CH on BiBrTe by HSE06 with r2SCAN's spin-orbit shift => calculated lower sheet's gap 1.41 eV, calculated upper sheet's gap 4.32 eV